Computed values

With rev-vdW-DF2, we obtain for AlClF_ads → AlCl_ads + F_ads on aluminum-terminated Al₃Ta(110) a transition-state Al–F bond length for the bond being broken of 2.46 angstrom, a magnitude of the TS imaginary frequency with the slab atoms held fixed of 118 1/cm, a net adsorbate charge at the transition state from Bader analysis of -0.78 e and a ZPE difference between transition state and initial state of -0.03 eV.

With rev-vdW-DF2, we obtain for the bond-breaking step that turns adsorbed AlHF₂ into adsorbed AlHF plus fluorine adatom on Al/Co-terminated CoAl(110) a transition-state Al–F bond length for the bond being broken of 2.74 angstrom, a magnitude of the TS imaginary frequency with the slab atoms held fixed of 119 1/cm, a net adsorbate charge at the transition state from Bader analysis of -0.23 e and a ZPE difference between transition state and initial state of -0.03 eV.